DFT results

Within r2SCAN, a neutral Sn vacancy defect (Vac_Sn) in Sn2CSi5 (space group Cmm2, #35) (32-site supercell, all Δμ = 0 relative to the elemental phases) (remark: doubtful: it includes the strain energy of another functional's geometry) is found to have a formation energy E_f of 1.37 eV.

Within r²SCAN+D3(BJ), a nanosheet of δ-GaSe (2 monolayers) is found to have an ionization potential (IP) of 5.74 eV. Measurements on GaSe (phase not stated) find an ionisation energy of 5.4 eV.

A neutral Pb vacancy defect (Vac_Pb) (6-fold site) in shandite Ni3Pb2S2 (28-site supercell, all Δμ = 0 relative to the elemental phases) was studied in LDA (remark: doubtful: it includes the strain energy of another functional's geometry), where its formation energy E_f equals 2.03 eV.

A Si-on-Ga substitution (Si_Ga) in In2ScGaO6 (indium scandium gallium oxide) (space group R3, #146) (on 1 of 4 sublattice sites) was studied in PBEsol, where its length of lattice vector a equals 5.318 Å, its c-axis lattice parameter equals 14.06 Å, its average distance from the dopant site to its 6 nearest neighbors equals 1.846 Å and its change in average atomic volume equals -0.853 %.